DFT results

## rutile SnO2 [P42/mnm, tetragonal], substitutional Hf on the Sn site, charge 0, atom: Sn with 6 O at 2.05 to 2.07 Å, 3.7 Å from the defect
PBEsol ΔSCF on r2SCAN geometries results
remark: such values missed their lab check, which had only other elements
core-level Sn 3d binding-energy shift (relative to the perfect crystal): -0.01 eV